Computed values

We ran PET-OMAD-S (machine-learned potential) on Ga2 Ru1 [#70] and found that its compression modulus is 165 GPa.
When Ga1 Mg1 Pt2 [#123] is calculated with DFT-PBEsol, the compression modulus is 172 GPa.
We ran PET-MAD-S 1.6 (machine-learned potential) on Mo2 Pt1 Rh1 [#47] and found that its compression modulus is 240 GPa.
When Al2 Mo1 Ti3 [#164] is calculated with DFT-PBEsol, the compression modulus is 147 GPa.
We ran DFT-PBEsol on RbOsF6 [R-3] and found that its compression modulus is 12 GPa.
When Al3ScO6 [R-3] is calculated with MACE-MPA-0 (machine-learned potential), the compression modulus is 188 GPa.
We ran rVV10 on S2 Se2 Sn3 Te2 [#156] and found that its compression modulus is 31 GPa.
When Cu1 Pd2 V1 [#119] is calculated with DFT-PBEsol, the compression modulus is 198 GPa.
We ran PET-MAD-S 1.6 (machine-learned potential) on ordered Ba₀.₃₇₅Sr₀.₆₂₅Pb₂ [#6] and found that its compression modulus is 26 GPa.
When RbCs2NbO4 [I-42m] is calculated with DFT (r2SCAN), the compression modulus is 29 GPa.
We ran MACE-MPA-0 (machine-learned potential) on TiV5Sb2 [P-4m2] and found that its compression modulus is 153 GPa.
When In1 N4 Sc2 Y1 [#10] is calculated with DFT (r2SCAN), the compression modulus is 191 GPa.
When H2 O2 S1 Sc2 Se1 [#6] is calculated with SevenNet-0 (machine-learned potential), the compression modulus is 59 GPa.
We ran DFT-PBEsol on lanthanum lutetium oxide (LaLuO₃) [#187] and found that its compression modulus is 110 GPa.
We ran hybrid DFT (HSE06) on Hf2 Ni1 Sn3 [#166] and found that its compression modulus is 113 GPa.
When Al1 Ge1 Ta4 [#97] is calculated with DFT-PBEsol, the compression modulus is 204 GPa.